DFT results

Crystal & System & Functional & Remark & C_Q(⁷¹Ga) [MHz] \\
\hline
amorphous InGaZnO$_4$ with a low mass density of 4.75 g cm⁻³ & Ga atom (bonded to 4 O; 2.43 Å from the defect) at interstitial H (charge -1; as a hydroxyl; nearest metals Ga at 2.4 Å, Zn at 2.6 Å, In at 2.6 Å, Ga at 3.0 Å and Ga at 3.1 Å) & HSE06 on r2SCAN geometries & such values missed their lab check; a learned potential made the glass; metals trap two of the electrons, and in HSE06 such forms are almost never as stable as charge +1; includes a lasting rearrangement of the glass & 28.7 \\